{"compound": "Al5Ga", "space_group": "C2, monoclinic", "method": "HSE06", "calculated energy band gap [eV]": 0.0}